Computed values

antiperovskite Sc₃BPb / PET-OMAD-S (machine-learned potential) / bulk elastic modulus: 80 GPa
InBN₂ (No. 115) / PET-OMat-S (machine-learned potential) / bulk elastic modulus: 199 GPa